DFT results

crystal; symmetry; theory; remark; total magnetic moment per atom [Bohr magnetons per atom]
Mg2Si5N8; Cc; r2SCAN; -; 0.00
Cs2NiCl5; P4/mmm; r2SCAN; -; 0.00
Na2Ni3O5; P-1; HSE06; -; 0.00
Sr3SbBO3; P6_3/mmc; r2SCAN; -; 0.00
Sc3Ni8Au; R3m; r2SCAN; the magnetic order is undecided; 0.06
Ga8SbAs7; P-42m; r2SCAN+rVV10; -; 0.00
FeNbTe3; P2_1/m; r2SCAN; -; 0.00
La2C2Te; C2/c; HSE06; -; 0.00
Ta5N6; P6_3/mcm; r2SCAN; -; 0.00
BaMg5P4; P-3m1; r2SCAN; -; 0.00
Ti2VMo2; R-3m; r2SCAN; the magnetic order is undecided; 0.12
BaLaPb6; P4/mmm; r2SCAN; -; 0.00
TbNiGa4; Cmcm; r2SCAN; 4f moments left out; 0.00
SnPN3; P2_1; HSE06; -; 0.00
SmScSe3; Cmcm; HSE06; 4f moments left out; 0.00
TiCuGeAs; P4/nmm; r2SCAN; -; 0.00
MgAl7; Fm-3m; LDA; -; 0.00
TiGe2O6; C2/c; r2SCAN; -; 0.00
La3AgSnS7; P63; HSE06+D3; -; 0.00
Hf3B3C; Cmcm; r2SCAN; -; 0.00
Sr4Ir2O9; P-3m1; r2SCAN; the magnetic order is undecided; 0.27
ScPdZn; Cmcm; r2SCAN; -; 0.00
IrCu3; Pm-3m; r2SCAN; -; 0.00
SrW2O6; Pnma; HSE06; -; 0.11
K2Cu3US5; Cmcm; r2SCAN+rVV10; the magnetic order is undecided; 0.00
Fe(SCN)2; C2/m; r2SCAN; -; 0.00
Sc5SbTe4; I4/m; vdW-DF3-opt2; -; 0.00
BaErCd4; P6/mmm; r2SCAN; 4f moments left out; 0.00
Ca2AlGe; Amm2; r2SCAN; -; 0.00
Lu4Zr3O12; P-1; r2SCAN+rVV10; -; 0.00
YPd4As2; P4_2/mnm; r2SCAN; -; 0.00
Pd7Tl; Fm-3m; r2SCAN; -; 0.00